DFT results

transition-state theory on optB88-vdW//r2SCAN+rVV10 (no better than guessing on published processes) run on disordered RuO2 layer on Ru(0001), with 3.8 OH per nm² (a model of ruthenium's native oxide) versus amorphous SiO2 with 4.1 OH per nm², initial uptake of tricarbonyl(trimethylenemethane)ruthenium after the inhibitor acetic acid (100 Pa; a full layer wherever it stays), precursor at 10 Pa (remark: r2SCAN+rVV10 missed its lab check on sticking probabilities; first steps on ideal surfaces, not a film's selectivity; one patch of a glass that a learned potential made; the limits are for a further step that takes 1 s or no time; the reference surface relaxed to a lower form; the slab has a lower form; this approach missed its lab check on selectivity; uptake on SiO2 may be too high; uptake on oxidised Ru is rough) finished: lower limit of log10 of the uptake rate on oxidised Ru over that on SiO2 (150 °C) = 2.1, upper limit of log10 of the uptake rate on oxidised Ru over that on SiO2 (150 °C) = 3.7